According to r²SCAN+D3(BJ), CSe2 (carbon diselenide) (P42/mnm, tetragonal) (at 0.5 gigapascals) (remark: doubtful) has a reciprocal of the direction-averaged inverse hole effective mass of 0.835 mₑ.

At the BLYP level, KCdCl2Br (P4/mmm, tetragonal) shows a reciprocal of the direction-averaged inverse hole effective mass of 1.610 mₑ, a G_Hill of 10.19 GPa, an E_Hill of 26.92 GPa, a C11 of 47.05 GPa and a C12 of 15.22 GPa.